{"formula": "Si(100)-(2×1) with every dimer capped by one OH and one H, the OH groups aligned on one side of the row", "case": "N atom (in a molecule with no bond to the surface; bonded to 2 C and Si; accepting an H bond from O) of intact adsorbed SiMe3(NMe2), adsorbate coverage of 0.85 per nm²", "xc": "HSE06 ΔSCF on r²SCAN+rVV10 geometries", "remark": "not checked against measurements", "shift in nitrogen 1s binding energy from its value for N bonded to 2 C and one Si in N,N-dimethyltrimethylsilylamine vapour [eV]": -0.13}
{"formula": "L12 Al3Lu", "sg": "Pm-3m", "case": "r2SCAN-relaxed structure", "xc": "LAK + Boltzmann transport with a constant relaxation time", "remark": "the same calculation in r2SCAN missed its lab check on Hall coefficients for a constant mean free path", "low-field Hall coefficient R_0 at T = 295 K [×10⁻¹⁰ m³/C]": -2.57}
{"formula": "gaseous SiBr2(CH3)2", "xc": "PBE0-D3(BJ)", "d(C-H) [Å]": 1.09, "d(Si-C) [Å]": 1.85, "d(Si-Br) [Å]": 2.23}
{"formula": "isolated neutral Si–K diatomic system", "case": "lowest state found, impact parameter b = 0, vs. E_cm", "xc": "scalar-relativistic Hartree-Fock", "remark": "not checked against measurements", "r_min at 1000 eV [Å]": 0.4315, "r_min at 3000 eV [Å]": 0.2678}
{"formula": "TiCl4/β-Ga2O3(010) adsorption system, bare surface", "case": "non-dissociative adsorption, θ = 0.73 nm⁻²", "xc": "rev-vdW-DF2//r²SCAN+rVV10", "remark": "not checked against measurements; partly dissociated, with a bond stretched by over 18%; the surface is metastable, as it has a lower form; a bond of the surface opens", "adsorption energy E_ads (negative = exothermic) [eV]": -2.91}
{"formula": "amorphous InZnO_x (In/Zn = 1/3)", "case": "O atom (bonded to 4 Zn; 3.28 Å from the defect) at an O vacancy (charge +2; the missing O was bonded to 4 Zn; nearest metals Zn at 2.4 Å, Zn at 2.5 Å, Zn at 2.6 Å, Zn at 2.6 Å and Zn at 3.3 Å)", "xc": "LAK on r²SCAN geometries", "remark": "such values missed their lab check; a learned potential made the glass; includes a lasting rearrangement of the glass", "¹⁷O quadrupole coupling C_Q (eQV_zz/h) [MHz]": 2.10}
{"formula": "the reaction Ir(CH2CHCH2)3* → Ir(CH2CHCH2)2* + CH2CHCH2* on Ir(111)", "xc": "optB88-vdW//rev-vdW-DF2", "remark": "this method puts whole depositions too far uphill", "ΔE_rxn (species adsorbed separately) [eV]": -3.04}
{"formula": "amorphous GaZnO_x (Ga/Zn = 5/1)", "case": "Ga atom (with a share of the trapped electrons; neighbours O at 1.86, 1.88 and 1.98 Å; nearest metal Ga at 2.38 Å; 1.7 Å from the defect) at an O vacancy holding one H (charge -1; as H on metal; the missing O was bonded to 2 Ga and 2 Zn; nearest metals Ga at 1.4 Å, Ga at 1.7 Å, Ga at 2.1 Å, Ga at 3.0 Å and Ga at 3.6 Å)", "xc": "HSE06 on r²SCAN geometries", "remark": "such values missed their lab check; a learned potential made the glass; metals trap two of the electrons, and in HSE06 such forms are almost never as stable as charge +1", "⁷¹Ga C_Q [MHz]": -29.7, "electric-field-gradient (EFG) asymmetry η": 0.72}
{"formula": "OH-terminated amorphous SiO2 (4.1 OH nm⁻²)", "case": "reaction O-H* + Ta(NtBu)(NMe2)3 → O-Ta(NHtBu)(NMe2)3* (Ta(NtBu)(NMe2)3 = (tert-butylimido)tris(dimethylamido)tantalum), A = 1.45 nm² per cell", "xc": "rev-vdW-DF2//r²SCAN+rVV10", "remark": "not checked against measurements; one patch of a glass that a learned potential made; the reference surface relaxed to a lower form; the slab has a lower form", "final-state energy with products adsorbed, relative to reactants at infinite separation [eV]": -2.28}
{"formula": "cubic BAs", "sg": "F-43m", "case": "Vac_{As} center, energetically preferred configuration in each charge state", "xc": "hybrid DFT (HSE06)", "remark": "the same atoms are lower as another defect; not checked against measurements", "relaxation volume in charge state 0 [Å^3]": -2.3, "(dE_f/dε_∥)_min over orientations, (001) biaxial strain, tension positive, q = 0 [meV/%]": 9, "maximum dE_f/dε over defect orientations for biaxial tensile strain in the (001) plane, charge state 0 [meV/%]": 42, "lowest slope of formation energy vs. tensile strain among defect orientations, uniaxial stress along [110], charge 0 [meV/%]": -31, "strain derivative of the defect formation energy for uniaxial stress along [110] (tensile strain positive), charge state 0, maximum over defect orientations [meV/%]": 40}
{"formula": "the Σ7 (41-50)[0001] symmetric tilt grain boundary in hcp Ru", "xc": "r²SCAN + Landauer transport", "remark": "this method missed its lab check", "RA [fΩ m²]": 0.777, "average electron reflection coefficient [%]": 52.9, "specific Landauer conductance (per unit area) [×10¹⁵ S/m²]": 0.6806}
{"formula": "rutile TiO2 with 2 Sc for Ti and 1 Mo for Ti in 8 formula units", "case": "lowest arrangement found, stress-free, space group Imm2, the ideal rutile cell's axes a ≤ b", "xc": "r²SCAN+rVV10", "remark": "not checked against measurements", "length of lattice vector a [Å]": 4.666, "unit-cell dimension b [Å]": 4.666, "c [Å]": 3.040, "volume per f.u. [Å^3]": 33.06, "maximum angular distortion of the unit cell from 90° [°]": 2.7}